DFT results

| formula | symmetry | functional | K_0 [GPa] |
|---|---|---|---|
| Mo5Ta2 | R-3m | MACE-MPA-0 (machine-learned potential) | 307 |
| Ni2Nb3 | I4/mmm | MACE-MPA-0 (machine-learned potential) | 173 |
| Co2Fe7Zr2Hf | C2 | PET-OMat-S (machine-learned potential) | 112 |
| AgAlS2 | P3m1 | r2SCAN | 85 |